Calculated properties

Within DFT-r2SCAN, Zn solute at the Σ3 (111)[1-10] STGB in fcc Ir (A = 0.77 nm² per solute) (remark: only its sign was checked against measurements) is found to have a Rice-Wang ΔW_sep per solute, most favorable free-surface site on either side of the fracture (< 0 embrittling) of -0.42 eV and a change in work of separation per unit area (solute at its most stable site on either fracture surface) of -0.09 J m-2. Ar at the Σ19 (116)[1-10] STGB in bcc Mo (A = 0.61 nm² per solute) was studied in DFT-r2SCAN (remark: only its sign was checked against measurements), where its ΔW_sep per solute atom (Rice-Wang), as-cleaved solute site, negative for embrittlement equals -4.32 eV and its change in the Griffith work of interfacial separation due to the solute (solute left at the site where cleavage finds it) equals -1.13 J m-2.